{"compound": "indium phosphide", "method": "r²SCAN+D4", "lattice parameter along the a axis [Å]": 5.888, "experiment": "a = 5.869 Å (zincblende, 300 K)"}